Computed values

CaMnFeP2 (I-4m2); r²SCAN; average Ca Bader charge: 1.46 e; average Mn Bader charge: 0.73 e; average Fe Bader charge: 0.39 e; average P Bader charge: -1.29 e
AgIn3 (P4/mmm); r²SCAN; shortest Ag–In distance: 3.01 Å; distance between nearest indium atoms: 3.25 Å
V6FeCo (I4/mmm); r²SCAN; PDOS(E_F) of vanadium 3d orbitals per eV per atom of V: 0.59; PDOS(E_F) of iron 3d orbitals per eV per atom of Fe: 0.38; PDOS(E_F) of cobalt 3d orbitals per eV per atom of Co: 0.30
Ag6Au5Sn (Immm); r²SCAN; Ag 4d PDOS per atom integrated over occupied states: 9.9; occupied Ag 4d band center relative to the Fermi level: -4.79 eV; Au 5d PDOS per atom integrated over occupied states: 9.8; occupied Au 5d band center relative to the Fermi level: -4.42 eV; Sn 5s PDOS per atom integrated over occupied states: 1.7; occupied Sn 5s band center relative to the Fermi level: -7.51 eV
VRh4Zn2In (P4/mmm); r²SCAN; L*: 82; redness (a*): 0.00; CIE b*: -3; chroma C*: 3
Na2PbGeCl6 (R3); r2SCAN+rVV10; Cl 3p PDOS per atom integrated over occupied states: 5.5; centre of gravity of the occupied Cl 3p states with respect to the top of the valence band: -2.22 eV
ZrTaNi6 (P-6m2); r²SCAN; free-carrier plasma energy without interband screening: 3.09 eV; minimum Drude plasma frequency over polarization directions: 2.60 eV; first (lowest) plasmon energy: 10.53 eV; solar absorptance α_s (opaque): 41 %; visible light transmission (VLT) through a 10 nm film: 11 %; energy width ΔE of the hyperbolic window: 0.08 eV
MgCu3P2 (C2/m); r²SCAN; mean atoms-in-molecules (AIM) basin volume for Mg: 6.1 Å3; mean atoms-in-molecules (AIM) basin volume for Cu: 12.5 Å3; mean atoms-in-molecules (AIM) basin volume for P: 20.5 Å3
Y4RuSn (C2/c); r²SCAN; mean atoms-in-molecules (AIM) basin volume for Y: 21.8 Å3; mean atoms-in-molecules (AIM) basin volume for Ru: 33.4 Å3; mean atoms-in-molecules (AIM) basin volume for Sn: 47.5 Å3
ZrIn2 (Cmmm); r²SCAN; PDOS(E_F) of zirconium 4d orbitals per eV per atom of Zr: 0.70; PDOS(E_F) of indium 5s orbitals per eV per atom of In: 0.033; PDOS(E_F) of indium 5p orbitals per eV per atom of In: 0.13
AgSbF6 (P-31c); r²SCAN; F 2p PDOS per atom integrated over occupied states: 5.6; centre of gravity of the occupied F 2p states with respect to the top of the valence band: -4.28 eV
K2FeO3 (C2/c); r2SCAN+U; electron effective mass along c: 1.3 m_0
K3Sr2AmO6 (C2/m); r²SCAN; magnetic moment per atom: 0.33 Bohr magnetons per atom
ZnVSi2O6 (C2/c); r2SCAN+U; V_zz(Zn): -9.76 ×10²¹ V/m²; electric field gradient asymmetry η at the zinc nucleus: 0.27; absolute value of eQV_zz/h at the zinc nucleus: 28.8 MHz; maximum zinc nuclear quadrupole resonance (NQR) frequency: 8.52 MHz; V_zz(V): -2.01 ×10²¹ V/m²; electric field gradient asymmetry η at the vanadium nucleus: 0.53
PbCd2MnCl8 (P2/m); r2SCAN+U+rVV10; electron DOS effective mass: 0.78 m_0; electron effective density of states (Nc) at room temperature: 1.7e+19 cm⁻³; ΔE to next CB (same spin): 0.52 eV; hole mass: 1.3 m_0; hole DOS effective mass: 2.3 m_0; effective density of states at the valence band edge at room temperature: 8.9e+19 cm⁻³
Ni2SnAs (Pmmn); r²SCAN; G: 52.3 GPa; Young's modulus E: 139 GPa; Poisson's ratio ν: 0.33; ρ: 8.38 g/cm^3; bulk modulus B: 138 GPa; Ranganathan–Ostoja-Starzewski anisotropy index: 0.73